AlO4N [#176] by r2SCAN => magnetic moment 0.00 μ_B/atom
YPtGe [Pnma] by LDA => magnetic moment 0.00 μ_B/atom
BiMn2Sb [#59] by r2SCAN => magnetic moment 1.92 μ_B/atom
IrFe2MnB2 [#109] by r2SCAN => magnetic moment 0.00 μ_B/atom
AlFe3O6 [#33] by r2SCAN+U => magnetic moment 0.50 μ_B/atom
CoS [#136] by r2SCAN => magnetic moment 0.00 μ_B/atom
Al3Mo2Sr3 [#38] by r2SCAN => magnetic moment 0.00 μ_B/atom
Mo5SrO8 [#14] by r2SCAN => magnetic moment 0.00 μ_B/atom
VLaS4 [#2] by r2SCAN+rVV10 (remark: the magnetic order is undecided) => magnetic moment 0.22 μ_B/atom
Cu3PSe2S2 [#31] by r2SCAN+rVV10 => magnetic moment 0.00 μ_B/atom
Pt4Y3Ge4 [#71] by r2SCAN => magnetic moment 0.00 μ_B/atom
La4O5 [#164] by r2SCAN => magnetic moment 0.03 μ_B/atom